Computed values

| formula | symmetry | method | ε_2^inter(0.5 eV) | ε_2^inter(0.75 eV) | ε_2^inter(1 eV) | ε_2^inter(1.25 eV) | ε_2^inter(1.5 eV) | ε_2^inter(2 eV) |
|---|---|---|---|---|---|---|---|---|
| Zn₇Au₂Pt | P3m1, No. 156 | r2SCAN | 114 | 66 | 50 | 26 | 18 | 6.8 |
| CaMg2Ge | P4/nmm | r2SCAN | 21 | 14 | 10 | 17 | 19 | 24 |